| formula | space group | case | experiment | functional | E_vac − E_VBM [eV] |
|---|---|---|---|---|---|
| rhombohedral Y2CSe(10-14) surface | R-3m | - | - | DFT (r2SCAN) | 3.78 |
| rhombohedral BaHfB2O6(0001) surface | R-3c | - | - | DFT (r2SCAN) | 4.19 |
| CaAl2Si2-type BaMg2As2 | P-3m1 | (10-11) surface | - | DFT (r2SCAN) | 3.81 |
| rhombohedral SnBaO3(0001) surface | R-3 | - | SnBaO3 (Pm-3m): ionisation energy 7.01 eV | DFT (r2SCAN) | 2.92 |
| trigonal MgSr2H6(0001) surface | P-3m1 | - | - | DFT (r2SCAN) | 3.91 |
| triclinic Ge4SeS3(001) surface | P-1 | - | - | DFT (r2SCAN) | 5.09 |
| rhombohedral AlSiSe(0001) surface | R-3m | - | - | DFT (r2SCAN) | 5.23 |